the Σ13 (510)[001] symmetric tilt grain boundary in bcc Ta by r2SCAN + Landauer transport (remark: this method missed its lab check) => specific resistance (resistance × area) 0.514 fΩ m², ⟨R⟩, average electron reflection probability 47.6 %, conductance per area from the Landauer formula 0.9269 ×10¹⁵ S/m²
the fcc Ir(111) / CsCl-type RuSi(110) junction, listed from the bottom up, matched at 13:7 surface cells, strained by up to 1%, close-packed rows parallel by PBEsol with spin–orbit coupling + Landauer transport (remark: the same calculation in r2SCAN missed its lab check on sharp joins of pure metals; an idealized interface) => specific resistance (resistance × area) 3.21 fΩ m², mean reflection coefficient for electrons arriving from the bottom Ir layer 88.4 %, average reflection probability of electrons arriving from the overlying RuSi 46.7 %, conductance per area from the Landauer formula 0.2104 ×10¹⁵ S/m²
CsCl-type RuAl(110) / L12 Al3Sc(111) junction, listed from the bottom up, matched at 12:5 surface cells, strained by up to 1.6%, each crystal's close-packed rows turned from the last one's by 19° by PBEsol + Landauer transport (remark: the same calculation in r2SCAN missed its lab check on sharp joins of pure metals; an idealized interface) => specific resistance (resistance × area) 1.98 fΩ m², average reflection probability for electrons incident from the lower RuAl 77.5 %, average reflection probability of electrons arriving from the overlying Al3Sc 43.9 %, conductance per area from the Landauer formula 0.3064 ×10¹⁵ S/m²
the Σ77 (8-23)[11-2] symmetric tilt grain boundary in bcc W by r2SCAN + Landauer transport (remark: this method missed its lab check; may not be converged) => specific resistance (resistance × area) 1.52 fΩ m², ⟨R⟩, average electron reflection probability 56.7 %, conductance per area from the Landauer formula 0.3722 ×10¹⁵ S/m²
Σ79 (10 7 3)[-111] symmetric tilt grain boundary in bcc Mo by LAK + Landauer transport (remark: the same calculation in r2SCAN missed its lab check) => specific resistance (resistance × area) 0.819 fΩ m², ⟨R⟩, average electron reflection probability 48.3 %, conductance per area from the Landauer formula 0.5899 ×10¹⁵ S/m²
the Σ27 (552)[1-10] symmetric tilt grain boundary in fcc Ir by PBEsol + Landauer transport (remark: the same calculation in r2SCAN missed its lab check) => specific resistance (resistance × area) 0.622 fΩ m², ⟨R⟩, average electron reflection probability 55.4 %, conductance per area from the Landauer formula 0.8902 ×10¹⁵ S/m²
asymmetric Σ3 [1-10] tilt grain boundary with (11 11 -7)/(-1 -1 17) boundary planes in fcc Cu by PBEsol + Landauer transport (remark: the same calculation in r2SCAN missed its lab check) => specific resistance (resistance × area) 0.120 fΩ m², average electron reflection coefficient, incident from the (11 11 -7) grain 12.3 %, average electron reflection coefficient, incident from the (-1 -1 17) grain 11.4 %, conductance per area from the Landauer formula 0.9889 ×10¹⁵ S/m²
nickel in place of aluminum at an asymmetric 52.2° Σ75 (3 -4 0)/(2 -11 10) grain boundary in NiAl with the CsCl structure, lowest arrangement found, 6.5 antisite atoms per nm² by PBEsol + Landauer transport (remark: the same calculation in r2SCAN missed its lab check on pure metals' clean boundaries; a lower structure may exist; may depend on the cell's size; may not be converged) => specific resistance (resistance × area) 0.841 fΩ m², average electron reflection coefficient, incident from the (3 -4 0) grain 46.3 %, average electron reflection coefficient, incident from the (2 -11 10) grain 46.7 %, conductance per area from the Landauer formula 0.5530 ×10¹⁵ S/m²